DFT results

## the reaction TaCl2* → TaCl* + Cl* on Al-terminated Al3Ta(110)
rev-vdW-DF2 results
breaking Ta-Cl bond distance at the TS: 3.67 Å
imaginary frequency of the transition state (magnitude, rigid slab): 41 cm⁻¹
q_Bader(ads) at the TS: -1.30 e
E_ZPE(TS) − E_ZPE(IS): -0.01 eV

## surface reaction TaCl₅_ads + H_ads → TaCl₄_ads + HCl_ads on Si-terminated TaSi₂(101̄2)
rev-vdW-DF2 results
breaking Ta-Cl bond distance at the TS: 2.81 Å
d(Cl–H) at the transition state for the incipient bond: 1.53 Å
imaginary frequency of the transition state (magnitude, rigid slab): 691 cm⁻¹
q_Bader(ads) at the TS: -0.82 e
E_ZPE(TS) − E_ZPE(IS): -0.10 eV

## dissociation of Ta(NH₃)Cl* into Ta(NH₃)* and Cl* on N-terminated ε-TaN(101̄1)
rev-vdW-DF2 results
breaking Ta-Cl bond distance at the TS: 3.16 Å
imaginary frequency of the transition state (magnitude, rigid slab): 76 cm⁻¹
q_Bader(ads) at the TS: 0.51 e
E_ZPE(TS) − E_ZPE(IS): -0.02 eV